Simulation summary

## alpha-Mg2C3
fully quasi-harmonic phonons in HSE06 (with r²SCAN's k-mesh correction) results
αV/3 (300 K, full QHA, HSE06): 8.3 ppm/K

## A15 Mo3Os [#223]
fully quasi-harmonic phonons in HSE06 (with r²SCAN's k-mesh correction) results
αV/3 (300 K, full QHA, HSE06): 7.1 ppm/K

## NaSrCu [#63]
fully quasi-harmonic phonons in HSE06 (with r²SCAN's k-mesh correction) results
αV/3 (300 K, full QHA, HSE06): 39.1 ppm/K

## Ga2AlTe3 [#12]
fully quasi-harmonic phonons in HSE06+D3 (with r²SCAN's k-mesh correction) results
αV/3 (300 K, full QHA, HSE06): 9.6 ppm/K

## Dy3GaS6 [#36]
fully quasi-harmonic phonons in HSE06 (with r²SCAN's k-mesh correction) results
αV/3 (300 K, full QHA, HSE06): 11.0 ppm/K

## AlSiCN [#26]
fully quasi-harmonic phonons in HSE06 (with r²SCAN's k-mesh correction) results
αV/3 (300 K, full QHA, HSE06): 3.1 ppm/K

## cubic La2O3 [#206]
fully quasi-harmonic phonons in HSE06 (with r²SCAN's k-mesh correction) results
αV/3 (300 K, full QHA, HSE06): 8.2 ppm/K
observed: La2O3 (hexagonal, P-3m1): linear thermal expansion coefficient 11.9 10⁻⁶/K